First-principles data

LiLaGe2 (Pnma) was studied in r²SCAN, where its density of states within about 0.4 eV of the Fermi level equals 0.254 states/eV per atom.

Fe4Ir (I4/m) was studied in TM, where its density of states within about 0.2 eV of the Fermi level equals 0.841 states/eV per atom, its spin polarisation near the Fermi level equals 13.28 % and its largest spin moment on one atom equals 2.502 μB.

Within PBEsol, WTi3C4 (100) (I4/mmm) (t_film = 8.6 Å) is found to have a surface energy of 1.70 J/m2.

YIrSi (010) (Pnma) (t_film = 6.3 Å) was studied in HSE06 (remark: doubtful: it includes the strain energy of another functional's geometry), where its surface energy equals 1.95 J/m2.

ZrTiNbN3 (I4mm) was studied in PBEsol, where its density of states within about 0.4 eV of the Fermi level equals 0.401 states/eV per atom.

Within r²SCAN, Ru2CoCuAl2 (110) (P4/mmm) (t_film = 6.1 Å) is found to have a spin polarisation near the Fermi level of -34.56 % and a largest spin moment on one atom of 1.167 μB.

Within r²SCAN, calcium substituting for rubidium (CaRb) in RbICl (P-1) (1 out of 10) is found to have a theoretical gap between filled and empty levels of 0.981 eV.

The (10-10) surface of Mg2Tl (P-62m) (14.1 Å film) was studied in rVV10+SOC, where its surface energy equals 0.64 J/m2.

Within PET-OMat-S (machine-learned potential), Cu3AgSi2Se6 (P1) is found to have a transverse speed of sound in a polycrystal of 2.071 km/s and an elastic Debye temperature of 245.8 K.

Within MACE-MPA-0 (machine-learned potential), a neutral vacancy on the cobalt sublattice (VCo) (next to 4 Co, 3 Ni and 4 Pd) in Co5Pd4Ni3 (Cm) (36-atom cell, chemical potentials of the pure elements) is found to have a formation energy of 1.30 eV.

Platinum substituting for niobium (PtNb) in cubic Laves phase NbCr2 (1 out of 8) was studied in vdW-DF-cx (remark: doubtful: it includes the strain energy of another functional's geometry), where its substitution energy equals -0.44 eV.

perovskite ScCrO3 (001) (t_film = 5.0 Å) was studied in PBEsol (remark: not the ground state), where its theoretical band gap equals 0.74 eV.